Simulation summary

Compound, Symmetry, Method, Remark, Result
Ca2LaAu3, Cmmm, r2SCAN, -, 44 component of the elastic stiffness tensor in Voigt notation 26.9 GPa; 55 component of the elastic stiffness tensor in Voigt notation 26.3 GPa; 66 component of the elastic stiffness tensor in Voigt notation 23.8 GPa
Ta₃Pd, Cmmm, r2SCAN, -, 44 component of the elastic stiffness tensor in Voigt notation 36.7 GPa; 55 component of the elastic stiffness tensor in Voigt notation 106 GPa; 66 component of the elastic stiffness tensor in Voigt notation 70.3 GPa
Al₇BN₈, Cm, r2SCAN, -, 44 component of the elastic stiffness tensor in Voigt notation 140 GPa; 55 component of the elastic stiffness tensor in Voigt notation 128 GPa; 66 component of the elastic stiffness tensor in Voigt notation 128 GPa; 15 component of the elastic stiffness tensor in Voigt notation 1.9 GPa; 25 component of the elastic stiffness tensor in Voigt notation 10.0 GPa; 35 component of the elastic stiffness tensor in Voigt notation -5.5 GPa
TiSnS4, C2/m, r²SCAN+rVV10, -, 11 component of the elastic stiffness tensor in Voigt notation 34.3 GPa; 12 component of the elastic stiffness tensor in Voigt notation 17.9 GPa; 13 component of the elastic stiffness tensor in Voigt notation 26.8 GPa; 22 component of the elastic stiffness tensor in Voigt notation 148 GPa; 23 component of the elastic stiffness tensor in Voigt notation 26.1 GPa; 33 component of the elastic stiffness tensor in Voigt notation 92.5 GPa
Pd2Pt5Cu, I4/mmm, r2SCAN, -, 11 component of the elastic stiffness tensor in Voigt notation 303 GPa; 12 component of the elastic stiffness tensor in Voigt notation 216 GPa; 13 component of the elastic stiffness tensor in Voigt notation 196 GPa; 33 component of the elastic stiffness tensor in Voigt notation 301 GPa; 44 component of the elastic stiffness tensor in Voigt notation 84.8 GPa; 66 component of the elastic stiffness tensor in Voigt notation 110 GPa
ScPd₄CuGa₂, P4/mmm, r2SCAN, -, 11 component of the elastic stiffness tensor in Voigt notation 230 GPa; 12 component of the elastic stiffness tensor in Voigt notation 88.0 GPa; 13 component of the elastic stiffness tensor in Voigt notation 146 GPa; 33 component of the elastic stiffness tensor in Voigt notation 174 GPa; 44 component of the elastic stiffness tensor in Voigt notation 63.9 GPa; 66 component of the elastic stiffness tensor in Voigt notation 6.9 GPa
VMoF₆, R3̄, r²SCAN+U, -, 15 component of the elastic stiffness tensor in Voigt notation -8.2 GPa
CaAu₅Zn, I4̄m2, r2SCAN, elastically unstable, 11 component of the elastic stiffness tensor in Voigt notation 121 GPa; 12 component of the elastic stiffness tensor in Voigt notation 127 GPa; 13 component of the elastic stiffness tensor in Voigt notation 82.7 GPa; 33 component of the elastic stiffness tensor in Voigt notation 194 GPa; 44 component of the elastic stiffness tensor in Voigt notation 14.7 GPa; 66 component of the elastic stiffness tensor in Voigt notation 24.5 GPa
C21H15BiO6, R3, r²SCAN+rVV10, -, 15 component of the elastic stiffness tensor in Voigt notation 1.4 GPa
PtCr2O6, Pnnm, r²SCAN+U, -, 11 component of the elastic stiffness tensor in Voigt notation 170 GPa; 12 component of the elastic stiffness tensor in Voigt notation 97.8 GPa; 13 component of the elastic stiffness tensor in Voigt notation 146 GPa; 22 component of the elastic stiffness tensor in Voigt notation 376 GPa; 23 component of the elastic stiffness tensor in Voigt notation 117 GPa; 33 component of the elastic stiffness tensor in Voigt notation 353 GPa
La3MnPd12, P4/mmm, r2SCAN, -, 11 component of the elastic stiffness tensor in Voigt notation 170 GPa; 12 component of the elastic stiffness tensor in Voigt notation 99.0 GPa; 13 component of the elastic stiffness tensor in Voigt notation 105 GPa; 33 component of the elastic stiffness tensor in Voigt notation 172 GPa; 44 component of the elastic stiffness tensor in Voigt notation 51.1 GPa; 66 component of the elastic stiffness tensor in Voigt notation 45.7 GPa
SrLaCuAlO₅, Pbcm, r2SCAN, elastically unstable, 44 component of the elastic stiffness tensor in Voigt notation 73.4 GPa; 55 component of the elastic stiffness tensor in Voigt notation -12.7 GPa; 66 component of the elastic stiffness tensor in Voigt notation 62.8 GPa
RbNa₂AuO₂, Pnnm, r2SCAN, -, 44 component of the elastic stiffness tensor in Voigt notation 24.3 GPa; 55 component of the elastic stiffness tensor in Voigt notation 25.2 GPa; 66 component of the elastic stiffness tensor in Voigt notation 33.1 GPa
RbGa₃S₅, P2₁/c, r²SCAN+rVV10, -, 44 component of the elastic stiffness tensor in Voigt notation 19.1 GPa; 55 component of the elastic stiffness tensor in Voigt notation 9.0 GPa; 66 component of the elastic stiffness tensor in Voigt notation 11.3 GPa; 15 component of the elastic stiffness tensor in Voigt notation 3.1 GPa; 25 component of the elastic stiffness tensor in Voigt notation -1.0 GPa; 35 component of the elastic stiffness tensor in Voigt notation 9.9 GPa
LaAgAl, Imm2, r2SCAN, -, 11 component of the elastic stiffness tensor in Voigt notation 123 GPa; 12 component of the elastic stiffness tensor in Voigt notation 39.2 GPa; 13 component of the elastic stiffness tensor in Voigt notation 44.2 GPa; 22 component of the elastic stiffness tensor in Voigt notation 93.3 GPa; 23 component of the elastic stiffness tensor in Voigt notation 47.2 GPa; 33 component of the elastic stiffness tensor in Voigt notation 88.7 GPa
SbSeS₅, P1, r²SCAN+rVV10, -, 44 component of the elastic stiffness tensor in Voigt notation 7.6 GPa; 55 component of the elastic stiffness tensor in Voigt notation 5.3 GPa; 66 component of the elastic stiffness tensor in Voigt notation 3.8 GPa; 14 component of the elastic stiffness tensor in Voigt notation 3.6 GPa; 15 component of the elastic stiffness tensor in Voigt notation -0.6 GPa; 16 component of the elastic stiffness tensor in Voigt notation 0.3 GPa